DFT results

Crystal & Space group & Functional & Theoretical band gap [eV] \\
\hline
Pt$_6$AuIn & P4/mmm & HSE06 hybrid DFT & 0.00 \\